## AlGaSb2 in P-4m2
LDA results
mixing energy relative to GaSb and AlSb in the F-43m structure: 4.463 meV/atom